Task: estimate the r2SCAN+U result for TlGaNpBr6 (#102).
Answer: average volume per atom 39.5 Å^3/atom

Task: estimate the r2SCAN result for CuZn(SO4)2 (#12).
Answer: average volume per atom 11.1 Å^3/atom

Task: estimate the r2SCAN+rVV10 result for Rb4Pa3PuSe8 (#166).
Answer: average volume per atom 31.0 Å^3/atom

Task: estimate the r2SCAN+U+rVV10 result for TiIBr (#31).
Answer: average volume per atom 31.1 Å^3/atom

Q: What does r2SCAN+U give for Li4FeP6O18 (P1)?
A: The average volume per atom is 12.7 Å^3/atom.

Task: estimate the r2SCAN result for Mo12NiSi3 (#47).
Answer: average volume per atom 14.5 Å^3/atom

Task: estimate the r2SCAN+rVV10 result for hcp xenon (#194).
Answer: average volume per atom 57.2 Å^3/atom

Task: estimate the r2SCAN result for Y6BiSe3S2 (C2/m).
Answer: average volume per atom 24.3 Å^3/atom

Task: estimate the r2SCAN result for Mo2Ni3Si (P63/mmc).
Answer: average volume per atom 12.0 Å^3/atom

Task: estimate the r2SCAN result for Y2TiPt4Ga3 (#115).
Answer: average volume per atom 18.4 Å^3/atom

Task: estimate the r2SCAN+U result for Na3Ni2ScO6 (#12).
Answer: average volume per atom 10.4 Å^3/atom

Task: estimate the r2SCAN result for Sr2Bi3V3O14 (#2).
Answer: average volume per atom 15.1 Å^3/atom

Task: estimate the r2SCAN result for Ti3MoAs4 (#164).
Answer: average volume per atom 17.3 Å^3/atom

Task: estimate the r2SCAN result for Cs2RbPu3F12 (R-3m).
Answer: average volume per atom 24.0 Å^3/atom

Q: What does r2SCAN give for MgPdZn (#74)?
A: The average volume per atom is 16.1 Å^3/atom.

Q: What does r2SCAN+rVV10 give for AgTaCl6 (#148)?
A: The average volume per atom is 24.0 Å^3/atom.